First-principles data

a-InGaZnO (In:Ga:Zn = 1:2:1), Ga atom (bonded to 4 O; 3.18 Å from the defect) at an O vacancy holding two H (charge +2; as one H on metal and a hydroxyl; the missing O was bonded to 2 In, 1 Ga and 1 Zn; nearest metals Zn at 2.0 Å, Ga at 2.1 Å, In at 2.5 Å, In at 2.9 Å and Ga at 3.2 Å) | r2SCAN meta-GGA (remark: not checked against measurements; a learned potential made the glass; without the cell's charged background, about 0.2 eV higher per unit of positive charge; with the core hole its sign may differ) | initial-state Ga 1s binding-energy shift (relative to its element's mean in the defect-free film): 0.31 eV | initial-state Ga 1s binding-energy shift (relative to the same atom without the defect): 0.06 eV
4H-SiC (space group P63mc), interstitial H next to interstitial O, 4H polytype, charge -1, atom: Si with 1 H at 1.51 Å, 1 O at 1.63 Å and 3 C at 1.87 to 1.91 Å, 1.5 Å from the defect | r2SCAN ΔSCF (remark: such values missed their lab check; the frozen core may make Si's shifts 10 to 20% too large) | core-level Si 2p binding-energy shift (relative to the same site in the perfect crystal): -0.87 eV | core-level Si 2p binding-energy shift (relative to the mean over Si's sites in the perfect crystal): -0.85 eV | initial-state part of the Si 2p shift (relative to the same site in the perfect crystal): -0.92 eV | final-state (screening) part of the Si 2p shift (relative to the same site in the perfect crystal): 0.05 eV
amorphous In-Zn oxide (In:Zn = 1:1), O atom (bonded to 1 In and 3 Zn; 3.34 Å from the defect) at an O vacancy (charge 0; the missing O was bonded to 1 In and 3 Zn; nearest metals Zn at 1.4 Å, Zn at 1.8 Å, Zn at 1.9 Å, In at 2.3 Å and Zn at 3.0 Å) | LAK on r2SCAN geometries (remark: such values missed their lab check; a learned potential made the glass) | quadrupole coupling C_Q of ¹⁷O: 2.08 MHz
half-reaction [VOCl2(H2O)3]⁺(aq) + e⁻ → [VOCl2(H2O)3](aq) | ωB97M-V/SMD//B3LYP-D4 with 12 explicit outer waters (remark: the method's mean absolute error on like measurements is 0.19 V) | standard reduction potential vs SHE: 1.85 V
O3 adsorbed on TiN(111), with a full layer of O in the places of the next N, coverage 1.08 per nm², reacted: split into O (on Ti) and O2 (on Ti), 1 O-O bond opened | vdW-DF2 (remark: not checked against measurements; an idealized termination; other products may be lower) | reactive adsorption energy from the gas (negative if exothermic): -7.26 eV
bare Ru(0001) slab, reaction HfCp(NMe2)3 → C11H22HfN3* + H* (by C-H scission; HfCp(NMe2)3 = (cyclopentadienyl)tris(dimethylamido)hafnium) at a full inhibitor layer of C6H6 (bound by C6H6 → C6H6*; 2.5 per nm²), less one molecule per cell,, 1.57 nm² of surface per supercell | r2SCAN+rVV10 (remark: not checked against measurements; the inhibitors move aside, over an unknown barrier) | reaction energy (from the separated reactants to the adsorbed products): -1.69 eV
h-BN (space group P63/mmc), F on N's site, with the pure elements as reservoirs | r2SCAN+rVV10 with HSE06 band edges (remark: not checked against measurements) | formation energy with Fermi level in mid gap: 3.16 eV | most stable charge with Fermi level in mid gap: 0.00 e
clean Pd(110) surface after uptake of 18.7 Cl atoms/nm², reaction 1/2 Cl2(g) → Cl(surface), periodic surface cell, 0.86 nm² in area | r2SCAN+rVV10 (remark: this method missed its lab check; a rebuilt layer, which a real surface needn't reach; its electronic state is in doubt; r2SCAN+rVV10's magnetism here may be an artefact) | mean reaction energy (from zero up to this coverage): -1.35 eV | mean reaction energy (from 14.0 per nm² up to this coverage): -0.95 eV